Simulation summary

GaN, vacancy-Fe pair (V_{N}–Fe_{Ga}), charge +1, spin 5/2, about Cs symmetry, nucleus: Ga with 4 N at 1.94 to 1.95 Å, 3.19 Å from the atom with the most spin, mean of 2 alike | PBEsol on HSE06 geometries (remark: the isotropic part lacks core polarization) | isotropic ⁶⁹Ga hyperfine coupling a 11.8 MHz | axial ⁶⁹Ga hyperfine coupling b (A∥ = a + 2b) 1.59 MHz